Computed values

| formula | symmetry | case | functional | result |
|---|---|---|---|---|
| Zn5Ru | #71 | - | DFT (r2SCAN) | phonon-limited resistivity along the most conductive direction at room temperature 14.67 μΩ-cm |
| Zn9Ni3Zr | #12 | - | DFT (r2SCAN) | phonon-limited resistivity along the most conductive direction at room temperature 24.20 μΩ-cm |
| CuBa2GeSi2 | #69 | - | DFT-PBEsol | phonon-limited resistivity along the most conductive direction at room temperature 81.96 μΩ-cm; electrical resistivity anisotropy ratio (max/min) 3.05; Ziman resistivity ρ_e-ph at T = 77 K 24.06 μΩ-cm; temperature coefficient of the phonon-limited resistivity at room temperature 0.361 % per K; Drude transport lifetime τ_tr at room temperature 14.6 fs; DFT-PBEsol intraband plasma frequency 1.53 eV |
| Nb2ScB6 | #191 | spin-orbit: if heavy | DFT (r2SCAN) | phonon-limited resistivity along the most conductive direction at room temperature 8.03 μΩ-cm; electrical resistivity anisotropy ratio (max/min) 1.68; ρ_ph(77 K) from Ziman's formula (r2SCAN, with any SOC correction) 0.52 μΩ-cm; r2SCAN phonon-limited temperature coefficient of resistivity α at room temperature with any correction for spin-orbit coupling 0.498 % per K; Drude momentum relaxation time of electrons at room temperature in r2SCAN, with any spin-orbit coupling correction included 16.8 fs; Drude plasma frequency from r2SCAN, SOC-corrected where applicable 5.60 eV |